Simulation summary

Formula & Symmetry & System & Method & Remark & Result \\
\hline
ZrNbN2 & P-6m2 & +4.5% uniaxial strain along [11-20], other dimensions held & PET-OMat-S (machine-learned potential) & without LO-TO splitting & highest Γ-point phonon frequency 604 1/cm \\
Sn & Pm-3m & - & PBEsol & - & density of states N(E) averaged over approximately EF ± 0.2 eV 0.567 states/eV per atom \\